{"compound": "β-tellurium trioxide", "expt.": "formation enthalpy -348 kJ/mol (298 K)", "method": "r2SCAN+rVV10", "formation energy per atom [eV per atom]": -1.04}
{"compound": "Ti2GeSe", "space_group": "#51", "method": "r2SCAN+rVV10", "formation energy per atom [eV per atom]": -0.91}